Computed values

α-cristobalite SiO₂(101) slab bearing 4.9 single silanols (≡Si-OH) per square nanometer of surface, band of the Ga-O stretch of O bonded to Ga and Hf (mixed with the bend of OH bonded to Hf; the lower in wavenumber of 2 such; 2 modes per cell) at the reacting site after the step Hf-O-H* + GaMe3 → Hf-O-GaMe2* + CH4 (earlier: HfCl4 binds at O-H and loses Cl as HCl, then H2O replaces the grafted group's Cl with OH, releasing HCl (three times)), slab model with a cell area of 1.6 nm² by r2SCAN+rVV10 (remark: the product may have lower forms) -> mean length of the stretching bonds 1.917 Å, Cartesian force constant between the bond's two atoms (along the bond) 8.7 eV/Å²